In2B25P27 (Imm2), dopants on nearby sites; HSE06; closest separation of the In atom pair: 3.158 angstrom